First-principles data

At the r2SCAN meta-GGA level, an O atom (bonded to 1 In and 3 Zn; 3.27 Å from the defect) at an O vacancy holding one H (charge -1; as H on metal; the missing O was bonded to 1 In and 3 Zn; nearest metals Zn at 1.5 Å, Zn at 2.0 Å, Zn at 2.1 Å, In at 2.1 Å and In at 3.5 Å) in amorphous In-Zn mixed oxide with a molar In-to-Zn ratio of 1:3 (remark: such values missed their lab check; a learned potential made the glass; it may ionize in a larger cell; metals trap two of the electrons, and in HSE06 such forms are almost never as stable as charge +1) shows a ¹⁷O quadrupole coupling constant (C_Q) of 2.97 MHz and a quadrupole asymmetry parameter η of 0.89.
According to r2SCAN+rVV10, tricarbonyl(2,3-dimethylbutadiene)ruthenium adsorbed on bare TiN(100) (1.16 nm² cell) has a μ_cell(after adsorption) − μ_cell(before adsorption), positive for the positive end outward of -0.33 e Å, a work function change upon adsorption of 0.48 eV, a ZPE correction to E_ads of -0.01 eV and a ΔS_ads^harm at 250 °C, 1 bar of -240 J/(mol K).